HSE06 with spin–orbit coupling predicts that the AlxGa1−xAs (x = 0.4375)/Hg0.4375Mg0.5625S0.5625Se0.4375 interface, pseudomorphic on In0.6875Al0.3125P(110) (remark: this method failed a lab check: barrier for electrons) has a CBM of Hg0.4375Mg0.5625S0.5625Se0.4375 relative to Al0.4375Ga0.5625As of -0.715 eV. HSE06 with spin–orbit coupling gives the AlxGa1−xSb (x = 0.3125)/GaAs1−xSbx (x = 0.9375) interface, pseudomorphic on InAs(110) a CBM of GaAs0.0625Sb0.9375 relative to Al0.3125Ga0.6875Sb of -0.331 eV, a VBM of Al0.3125Ga0.6875Sb relative to GaAs0.0625Sb0.9375 of -0.0842 eV, a theoretical band gap Eg of Al0.3125Ga0.6875Sb of 0.959 eV and a theoretical band gap Eg of GaAs0.0625Sb0.9375 of 0.544 eV. HSE06 with spin–orbit coupling gives Ge/Si0.1875Ge0.8125 on Si0.5Ge0.5(110) a CBM of Si0.1875Ge0.8125 relative to Ge of 0.0294 eV, a VBM of Ge relative to Si0.1875Ge0.8125 of 0.198 eV, a theoretical band gap Eg of Ge of 0.548 eV and a theoretical band gap Eg of Si0.1875Ge0.8125 of 0.776 eV. HSE06 with spin–orbit coupling predicts that the GaAs1−xPx (x = 0.1875)/GaAs interface, pseudomorphic on GaAs(001) has a CBM of GaAs relative to GaAs0.8125P0.1875 of -0.0993 eV, a VBM of GaAs0.8125P0.1875 relative to GaAs of -0.0558 eV, a theoretical band gap Eg of GaAs0.8125P0.1875 of 1.46 eV and a theoretical band gap Eg of GaAs of 1.30 eV.